With DFT-LDA, we obtain for KCl (potassium chloride) a calculated band gap of 4.64 eV. Experiment gives KCl (Fm-3m) a band gap of 8.7 eV (rock salt, mostly low-temperature values).